Meep, on r2SCAN gives Tm3MgIr4 (R-3m) a photomask dense-line image contrast of 93.4 % and a mask-induced best-focus difference between two pitches of 8.0 nm.

DFT-r2SCAN predicts that AgAuS2 (C2/m) has a mass density of 7.26 g/cm3, a signed distance to the hull of all other phases (positive above) of -3 meV per atom and an E_coh of 3.17 eV/atom.

DFT-r2SCAN predicts that a (011)-oriented surface of LiTbO2 (Pnma) (remark: 4f levels left out) has an ionization energy of 5.3 eV.

r2SCAN+rVV10 predicts that bismuth nickel oxide (BiNiO3) (P2_1/c) has a bulk modulus of 173 GPa.

r2SCAN+rVV10 gives potassium monophosphide (KP) (P2_12_12_1) a net magnetic moment μ of 0.0 μB/atom.

DFT-PBEsol predicts that Ni5Rh4 (I4/mmm) has a bulk modulus of 247 GPa.

DFT-r2SCAN gives NiAs-type titanium monoantimonide (remark: the magnetic order is undecided) a largest local moment of 0.32 Bohr magnetons, a magnetisation μ0M of 0.00 T, an absolute value of the spin polarization at EF of 0.00 % and a magnetic energy difference ΔE = E_other − EFM (lowest-energy other order) of -2 meV per magnetic atom.

AMSET without the carriers' screening of phonons (r2SCAN's bands fitted to HSE06's, with spin-orbit coupling) gives Mg3TeSe2 (Cmc2_1) (temperature: 600, bands: hse06, carriers: holes, doping: 19) a μp at 600 K from AMSET of 2 cm² V⁻¹ s⁻¹, an AMSET hole mobility along the second-best axis at 600 K of 1 cm² V⁻¹ s⁻¹, a fraction of hole scattering due to polar phonons in the pure crystal at 600 K of 88 %, a Fröhlich scattering rate for holes in the pristine material at 600 K of 319.8 per ps, a hole drift mobility μ computed using AMSET at a carrier density of 10¹⁹ cm⁻³ and 600 K of 2 cm² V⁻¹ s⁻¹ and an AMSET electrical conductivity at 600 K for a hole concentration of 10¹⁹ cm⁻³ of 3 S/cm.

AMSET without the carriers' screening of phonons (r2SCAN's bands fitted to HSE06's, with spin-orbit coupling) gives Ga4SiSb2Te (I-42m) a μp at 600 K from AMSET of 196 cm² V⁻¹ s⁻¹, a (S²σ)_max for hole doping (AMSET, T = 600 K) of 36.1 μW/(cm K²), a S (AMSET, p = 10¹⁹ cm⁻³, T = 600 K) of 317 μV K⁻¹, a peak p-type ZT at 600 K with an assumed lattice thermal conductivity of 1.06, an AMSET hole mobility along the second-best axis at 600 K of 201 cm² V⁻¹ s⁻¹ and a Fröhlich scattering rate for holes in the pristine material at 600 K of 21.3 per ps.

DFT-r2SCAN predicts that the (30-4) surface of Mg4ZnSe5 (P21) has a surface energy σ of 0.5 J/m².

r2SCAN+rVV10 predicts that NaLaSe4 (P4/nbm) has a mean atomic volume of 26 Å³ per atom.

r2SCAN+D4 gives Ag3Al4 (R-3m) an E_form of 0.0 eV/atom.